r2SCAN predicts that Ag$_2$BiZnF$_8$ (space group P2/m) has an energy above the ground-state hull of 78 meV atom⁻¹, an energy of cohesion of 3.35 eV atom⁻¹, a volumetric mass density of 6.30 g/cm^3 and a SOC-corrected formation energy of -1.924 eV atom⁻¹.